Computed values

TiZrTaSe6 (No. 156), biaxially strained by +3% in the (0001) plane, cell otherwise fixed by SCAN → electronic DOS in a window of about ±0.2 eV centered on the Fermi energy 0.419 states/eV per atom
Ag2ZnSiO4 (No. 82) by SCAN → CBM effective mass 0.32 m_e
Mg2AlSi2 (No. 71), uniaxially strained by +0.8% along [010] by DFT-LDA → electronic DOS in a window of about ±0.2 eV centered on the Fermi energy 0.324 states/eV per atom, strain energy per atom 0.738 meV/atom, σ (uniaxial, tension positive) 1.423 GPa
Au6In2Ge (No. 12) by r²SCAN → atomic volume 19.3 Å³/atom